As1 Ba1 Cu2 P1 [I4mm]
functional: DFT (PBEsol)
a-axis length: 4.085 Å
c: 11.57 Å